We ran r²SCAN+rVV10//rev-vdW-DF2 on CHC(O)CHCO* → CC(O)CHCO* + H* on Ru(10-11) (remark: the same calculation in rev-vdW-DF2 missed its lab check) and found that its activation energy (E_a) relative to the adsorbed reactant state is 0.47 eV. We ran r²SCAN+rVV10//rev-vdW-DF2 on BHBr* → BH* + Br* on Mo(321) (remark: the same calculation in rev-vdW-DF2 missed its lab check) and found that its activation energy (E_a) relative to the adsorbed reactant state is 0.03 eV. We ran rev-vdW-DF2 on the reaction Rh(acac)(CO)2* → Rh(CH3C(O)CHC(CH2)O)(CO)2* + H* on Rh(111) precovered with 5.7 NH per nm² (1.57 nm² cell, acac: acetylacetonate) (remark: this method missed its lab check on clean surfaces' barriers; the barrier may be too high, as the path starts above the reactants' lowest state) and found that its activation energy (E_a) relative to the adsorbed reactant state is 0.72 eV, its apparent activation energy relative to the gas-phase reactant is -1.70 eV and its change in apparent activation energy relative to the clean surface, both measured from the gas phase is 1.22 eV.